Simulation summary

Within LAK on r2SCAN geometries, a Zn atom (bonded to 4 O; 2.69 Å from the defect) at an O vacancy with two H 4.3 Å away (charge 0; as two H on metals; the missing O was bonded to 4 In; the metals nearest to the vacant site are In at 2.2 Å, In at 2.7 Å, In at 2.7 Å, In at 2.9 Å and Zn at 3.0 Å) in non-crystalline In-Zn oxide of metal composition In:Zn = 1:2 (remark: such values missed their lab check; a learned potential made the glass; includes a lasting rearrangement of the glass) is found to have a quadrupole coupling C_Q of ⁶⁷Zn of -28.9 MHz.
Within HSE06 on r2SCAN geometries, a Zn atom (bonded to 4 O; to 5 O without the defect; 2.95 Å from the defect) at interstitial H (charge -1; as H on metal; nearest metals Zn at 1.7 Å, In at 1.9 Å, In at 2.8 Å, Zn at 2.8 Å and Zn at 2.9 Å) in non-crystalline In-Zn oxide of metal composition In:Zn = 1:5 (remark: such values missed their lab check; a learned potential made the glass; usually not the lowest form at this charge) is found to have a quadrupole coupling C_Q of ⁶⁷Zn of 19.0 MHz.
A Zn atom (bonded to 4 O at 1.91 to 2.09 Å) in non-crystalline Ga-Zn oxide of metal composition Ga:Zn = 1:2 (sample 5, generated by quenching, no defect introduced) was studied in r2SCAN with semicore states (remark: such values missed their lab check; a learned potential made the glass), where its quadrupole coupling C_Q of ⁶⁷Zn equals -14.8 MHz.
A Zn atom (bonded to 4 O at 1.94 to 2.03 Å) in amorphous Ga-Zn oxide (Ga:Zn = 1:5) (defect-free, quenched sample 4) was studied in r2SCAN with semicore states (remark: such values missed their lab check; a learned potential made the glass), where its quadrupole coupling C_Q of ⁶⁷Zn equals 19.6 MHz.
A Zn atom (bonded to 4 O; 3.75 Å from the defect) at interstitial H (charge +1; as a hydroxyl; nearest metals Ga at 2.3 Å, Ga at 2.3 Å, Zn at 2.4 Å, Ga at 2.7 Å and Zn at 3.0 Å) in non-crystalline Ga-Zn oxide of metal composition Ga:Zn = 1:1 was studied in HSE06 on r2SCAN geometries (remark: such values missed their lab check; a learned potential made the glass; includes a lasting rearrangement of the glass), where its quadrupole coupling C_Q of ⁶⁷Zn equals 20.5 MHz.
Within r2SCAN with semicore states, a Zn atom (bonded to 4 O at 1.86 to 2.25 Å) in amorphous oxide with a metal composition of In:Ga:Zn = 1:3:6 (sample 8, generated by quenching, no defect introduced) (remark: such values missed their lab check; a learned potential made the glass; the sign means little, as η is near 1) is found to have a quadrupole coupling C_Q of ⁶⁷Zn of -35.5 MHz.